When trigonal SrGaSiH (P3m1, No. 156) ((0001) in-plane biaxial strain of -2%) is calculated with GGA-PBEsol (remark: doubtful), the avg. NN distance rNN is 2.079 Å.
When MgZnO2 (P4/mmm) (+4.5% shear strain between [001] and [100]) is calculated with GGA-PBEsol, the avg. NN distance rNN is 2.119 Å, the minimum distance from Mg to its nearest neighbors is 2.119 Å and the longest Mg–X distance (X = first-shell neighbor) is 2.123 Å.
When WC-type MoC (uniaxially strained by +1.5% along [112̄0], zero transverse strain) is calculated with GGA-PBEsol, the avg. NN distance rNN is 2.185 Å, the minimum distance from C to its nearest neighbors is 2.185 Å and the longest C–X distance (X = first-shell neighbor) is 2.193 Å.
When cubic Rb₃AuO (Pm3̄m, No. 221) (lattice fixed to that of K₃AuO) is calculated with r²SCAN, the avg. NN distance rNN is 2.831 Å and the mean distance between the rubidium site and the 2 closest atoms is 2.614 Å.
We ran GGA-PBEsol on cubic LaSe (Fm3̄m, No. 225) (lattice fixed to that of LaSb) and found that its avg. NN distance rNN is 3.226 Å and its mean distance between the selenium site and the 6 closest atoms is 3.226 Å.
We ran GGA-PBEsol on cubic TiWTaAl (F4̄3m, No. 216) (lattice fixed to that of TiWMoAl) and found that its avg. NN distance rNN is 2.708 Å and its mean distance between the tantalum site and the 8 closest atoms is 2.708 Å.
We ran GGA-PBEsol on orthorhombic BaGe (Cmcm, No. 63) (lattice fixed to that of BaSi) and found that its avg. NN distance rNN is 2.947 Å and its mean distance between the germanium site and the 2 closest atoms is 2.557 Å.
When In2GaAlAs4 (P-42m) (on the lattice of In2GaAlSb4) is calculated with GGA-PBEsol, the avg. NN distance rNN is 2.706 Å and the mean distance between the arsenic site and the 4 closest atoms is 2.741 Å.
We ran GGA-PBEsol on trigonal CaScSiH (P3m1, No. 156) (lattice fixed to that of CaAlSiH) and found that its avg. NN distance rNN is 2.256 Å and its mean distance between the Sc site and its first-shell neighbors is 2.100 Å.
When trigonal InSbNAs (P3m1, No. 156) (lattice fixed to that of InGaNAs) is calculated with r²SCAN, the avg. NN distance rNN is 2.250 Å and the mean distance between the antimony site and the 3 closest atoms is 2.157 Å.
When rhombohedral MgZnSe₂ (R3̄m, No. 166) (uniaxially strained by -3.6% along [0001], zero transverse strain) is calculated with GGA-PBEsol, the avg. NN distance rNN is 2.635 Å, the minimum distance from Mg to its nearest neighbors is 2.684 Å and the longest Mg–X distance (X = first-shell neighbor) is 2.684 Å.
We ran r²SCAN on LiNi2Sn (Fm-3m) (on the lattice of MgNi2Sn) and found that its avg. NN distance rNN is 2.646 Å and its mean distance between the lithium site and the 8 closest atoms is 2.646 Å.
When Ag3Rh (P-6m2) (on the lattice of Ru3Rh) is calculated with GGA-PBEsol, the avg. NN distance rNN is 2.632 Å and the mean distance between the silver site and the 12 closest atoms is 2.667 Å.
When tetragonal Ga₂AlP₂Sb (I4̄m2, No. 119) (lattice fixed to that of Ga₂AlP₂As) is calculated with GGA-PBEsol, the avg. NN distance rNN is 2.363 Å and the mean distance between the antimony site and the 4 closest atoms is 2.521 Å.
When orthorhombic BaBr₂ (Pnma, No. 62) (lattice fixed to that of BaCl₂) is calculated with GGA-PBEsol, the avg. NN distance rNN is 3.099 Å and the mean distance between the Br site and its first-shell neighbors is 3.394 Å.
We ran GGA-PBEsol on cubic Na₂O (Fm3̄m, No. 225) (uniaxially strained by -3% along [001], zero transverse strain) and found that its avg. NN distance rNN is 2.375 Å, its minimum distance from Na to its nearest neighbors is 2.375 Å and its longest Na–X distance (X = first-shell neighbor) is 2.375 Å.